DFT results

- Ga7P5Sb2 (R3m, rhombohedral), fixed In7P5Sb2 cell: r2SCAN average nearest-neighbour interatomic distance 2.558 angstrom, mean bond length between the Ga site and its 4 nearest neighbours 2.641 angstrom
- PtB (I4/mmm), +3.6% shear strain between [110] and [001]: r2SCAN average nearest-neighbour interatomic distance 1.934 angstrom, d_min(B–first shell) 1.708 angstrom, maximum first-shell B–neighbour separation r_max 1.708 angstrom
- PtV2Ge4 (R-3m, rhombohedral), fixed PtNi2Ge4 cell: r2SCAN average nearest-neighbour interatomic distance 2.461 angstrom, mean bond length between the V site and its 8 nearest neighbours 2.492 angstrom
- LiN3 (R-3m, rhombohedral), [0001], [1-100] shear strain component = +3.38%: PBEsol average nearest-neighbour interatomic distance 1.435 angstrom, d_min(Li–first shell) 2.197 angstrom, maximum first-shell Li–neighbour separation r_max 2.242 angstrom
- AuAgCl6 (P312, trigonal), +2.25% equibiaxial strain in (0001), other strain components zero: HSE06 average nearest-neighbour interatomic distance 2.394 angstrom, d_min(Cl–first shell) 2.339 angstrom, maximum first-shell Cl–neighbour separation r_max 2.777 angstrom
- RuCo2NiAl4 (P4/mmm, tetragonal), +2.4% equibiaxial strain in (100), other strain components zero: PBEsol average nearest-neighbour interatomic distance 2.533 angstrom, d_min(Al–first shell) 2.533 angstrom, maximum first-shell Al–neighbour separation r_max 2.535 angstrom
- C2Cl2FNS (P212121, orthorhombic), +3.6% equibiaxial strain in (001), other strain components zero: HSE06+D3 average nearest-neighbour interatomic distance 1.456 angstrom, d_min(Cl–first shell) 1.744 angstrom, maximum first-shell Cl–neighbour separation r_max 1.751 angstrom
- SrCuO2 (Cmcm, orthorhombic), [001], [100] shear strain component = +3.38%: r2SCAN average nearest-neighbour interatomic distance 2.043 angstrom, d_min(Sr–first shell) 2.488 angstrom, maximum first-shell Sr–neighbour separation r_max 2.716 angstrom
- AlMoN2 (Pmma, orthorhombic), fixed VMoN2 cell: r2SCAN average nearest-neighbour interatomic distance 2.087 angstrom, mean bond length between the Al site and its 6 nearest neighbours 2.081 angstrom
- Ta2SnSi3C6 (P1, triclinic), fixed Ge2SnSi3C6 cell: r2SCAN average nearest-neighbour interatomic distance 1.760 angstrom, mean bond length between the Ta site and its 3 nearest neighbours 2.109 angstrom
- CdMnSSe (Pmm2, orthorhombic), fixed CdZnSSe cell: PBEsol average nearest-neighbour interatomic distance 2.453 angstrom, mean bond length between the Mn site and its 4 nearest neighbours 2.398 angstrom
- Ta2Cr (I4/mmm), +1% uniaxial strain along [110], other dimensions held: r2SCAN average nearest-neighbour interatomic distance 2.671 angstrom, d_min(Ta–first shell) 2.671 angstrom, maximum first-shell Ta–neighbour separation r_max 3.362 angstrom
- Ti2Sn (P63/mmc), +3% uniaxial strain along [11-20], other dimensions held: r2SCAN average nearest-neighbour interatomic distance 2.776 angstrom, d_min(Sn–first shell) 2.758 angstrom, maximum first-shell Sn–neighbour separation r_max 3.128 angstrom
- PbFI, ultrathin sheet, uniaxially strained in-plane by -1%, normal to a shortest lattice vector: PBEsol average nearest-neighbour interatomic distance 2.793 angstrom, vertical distance between the top and bottom atoms 6.170 angstrom, d_min(F–first shell) 2.525 angstrom, maximum first-shell F–neighbour separation r_max 2.540 angstrom, resulting in-plane strain in the transverse direction 0.245 %
- MnFe4Pt3Pd4 (Pmmm, orthorhombic), fixed MnFe4Pt3Ni4 cell: r2SCAN average nearest-neighbour interatomic distance 2.583 angstrom, mean bond length between the Pd site and its 12 nearest neighbours 2.626 angstrom
- La3Zn4Si2 (P-62m), on the lattice of Sc3Zn4Si2: r2SCAN average nearest-neighbour interatomic distance 2.616 angstrom, mean bond length between the La site and its 15 nearest neighbours 3.059 angstrom
- Nb7Pt (I4/mmm, tetragonal), fixed V7Pt cell: r2SCAN average nearest-neighbour interatomic distance 2.581 angstrom, mean radius of the first coordination shell around the niobium site 2.728 angstrom
- Fe3PtPdNi7 (Pmmm, orthorhombic), [010], [001] shear strain component = +1.8%: r2SCAN average nearest-neighbour interatomic distance 2.480 angstrom, d_min(Pd–first shell) 2.594 angstrom, maximum first-shell Pd–neighbour separation r_max 2.686 angstrom
- Ta2N (P-31m, trigonal), uniaxial ε_[1-100] = +2.4%, ε_⊥ = 0: r2SCAN average nearest-neighbour interatomic distance 2.152 angstrom, d_min(Ta–first shell) 2.139 angstrom, maximum first-shell Ta–neighbour separation r_max 2.193 angstrom
- VRe (P21/m), +1.5% shear strain between [010] and [100]: r2SCAN average nearest-neighbour interatomic distance 2.562 angstrom, d_min(Re–first shell) 2.562 angstrom, maximum first-shell Re–neighbour separation r_max 3.072 angstrom
- In2Si2O7 (Fd-3m, cubic), [001], [110] shear strain component = +3.6%: HSE06 average nearest-neighbour interatomic distance 1.850 angstrom, d_min(In–first shell) 2.029 angstrom, maximum first-shell In–neighbour separation r_max 2.048 angstrom
- hexagonal β-CuCNS, [0001], [11-20] shear strain component = +2.25%: HSE06 average nearest-neighbour interatomic distance 1.476 angstrom, d_min(S–first shell) 1.656 angstrom, maximum first-shell S–neighbour separation r_max 1.656 angstrom
- PbC2O4 (C2/c, monoclinic), +1.6% equibiaxial strain in (010), other strain components zero: r²SCAN+rVV10 average nearest-neighbour interatomic distance 1.427 angstrom, d_min(O–first shell) 1.255 angstrom, maximum first-shell O–neighbour separation r_max 1.270 angstrom
- Y3Ni2MnAl3 (P-62m, hexagonal), 120° magnetic spiral: PBEsol average nearest-neighbour interatomic distance 2.692 angstrom
- TaPdHg2 (P4/mmm), on the lattice of ZrPdHg2: r2SCAN average nearest-neighbour interatomic distance 2.938 angstrom, mean bond length between the Ta site and its 12 nearest neighbours 3.046 angstrom
- Ti2MoWAg6Al6 (Fmmm, orthorhombic), uniaxial ε_[010] = +2.4%, ε_⊥ = 0: PBEsol average nearest-neighbour interatomic distance 2.756 angstrom, d_min(Al–first shell) 2.696 angstrom, maximum first-shell Al–neighbour separation r_max 2.949 angstrom
- FeCo2Ga4 (I4/mmm), +2.4% biaxial strain in the (001) plane, other dimensions held: PBEsol average nearest-neighbour interatomic distance 2.478 angstrom, d_min(Ga–first shell) 2.478 angstrom, maximum first-shell Ga–neighbour separation r_max 2.478 angstrom
- InNi4 (Immm, orthorhombic), fixed PtNi4 cell: r2SCAN average nearest-neighbour interatomic distance 2.383 angstrom, mean bond length between the In site and its 12 nearest neighbours 2.612 angstrom
- Co2NiCu2Al5 (Cm, monoclinic), fixed Ru2NiCu2Al5 cell: r2SCAN average nearest-neighbour interatomic distance 2.465 angstrom, mean radius of the first coordination shell around the cobalt site 2.577 angstrom
- BaGa2P2O7 (R32, rhombohedral), fixed BaGa2B2O7 cell: HSE06 average nearest-neighbour interatomic distance 1.729 angstrom
- Ag4Al3GaTe8 (Cm, monoclinic), uniaxial ε_[001] = -4.5%, ε_⊥ = 0: r2SCAN average nearest-neighbour interatomic distance 2.584 angstrom, d_min(Ag–first shell) 2.696 angstrom, maximum first-shell Ag–neighbour separation r_max 2.775 angstrom
- Fe6Al2O (Fm-3m, cubic), 120° magnetic order: PBEsol average nearest-neighbour interatomic distance 2.042 angstrom